1. LiIn2Te3I in Cm: GGA-PBEsol atomic volume 35.0 Å3/atom
2. TaAg in Cmme: r2SCAN+rVV10 DOS within ~0.2 eV of EF 0.684 states/eV per atom, average electron speed at the Fermi level 4.677 10⁵ m/s
3. AgBr3 in R-3m: optB88-vdW elastic tensor component C11 25.62 GPa, elastic tensor component C12 18.60 GPa, elastic tensor component C13 32.26 GPa, elastic tensor component C33 98.39 GPa, elastic tensor component C44 -4.22 GPa
4. ordered In0.25Al0.75As in Pmmm: GGA-PBEsol density 5.315 g/cm3, avg. NN distance rNN 2.635 angstrom
5. Na2GaH5 in P4/mmm: DFT-LDA atomic volume 11.4 Å3/atom
6. LaFe4Al8 in I4/mmm, at 5 GPa: HSE06 hybrid DFT calculated energy gap 0.00 eV
7. Pb5ZnS2Te4 in Cm: DFT-LDA (remark: doubtful: it includes the strain energy of another functional's geometry) ΔEf -0.32 eV/atom
8. CuCr4AlSe8 in F-43m, +1% uniaxial strain along [110]: DFT-LDA magnetization M 0.85 μB per atom